Simulation summary

crystal & case & method & remark & W 4f7/2 core-electron binding energy (CEBE) from E$_F$ on a scale anchored to one measured line [eV] & W 4f7/2 BE shift from the substrate signal [eV] & initial-state term of ΔE$_B$(W 4f7/2) relative to the substrate line [eV] & W 4f7/2 XPS shift due to final-state effects, measured from the substrate's own peak [eV] \\
\hline
bare W(110) & surface W atom (bonded to 10 W, and to Cl of the adsorbate; 0.1 Å above the adsorbate-free surface's top heavy atom) beside intact adsorbed HCl, coverage 0.88 per nm² & r2SCAN ΔSCF on r2SCAN+rVV10 geometries & its lab check passed, but had no case like this; at best metastable, as a reacted form is lower & 31.27 & -0.12 & 0.04 & -0.16 \\